Calculated properties

r2SCAN+rVV10 with HSE06 band edges gives tetragonal NbP(101) on top of cubic CaSe(100), fit 2 (remark: this method failed a lab check: a barrier's change between two metals on one substrate) an electron barrier of 0.983 eV and a hole barrier of 1.86 eV. DFT-r2SCAN gives YNiAl (space group P-62m) (partner: Mg(0001), face: (1 1 0)) a work of adhesion to Mg(0001) by r2SCAN of 1.70 J/m² and a wetting ratio with Mg(0001) by r2SCAN of 1.39.